Calculated properties

HSE06 ΔSCF on r2SCAN+rVV10 geometries run on clean (001) face of HfO2 in the monoclinic phase, surface Hf atom (bonded to 4 O, and to 2 Cl of the adsorbate; 0.8 Å below the adsorbate-free surface's top heavy atom) beside intact adsorbed BCl3, 0.95 nm⁻² coverage (remark: its lab check passed, but had no case like this; the surface is metastable, as it has a lower form; at best metastable, as a reacted form is lower; a bond of the surface opens; less sure for a transition metal in a compound) finished: Hf 4f7/2 BE shift from the substrate signal = 0.33 eV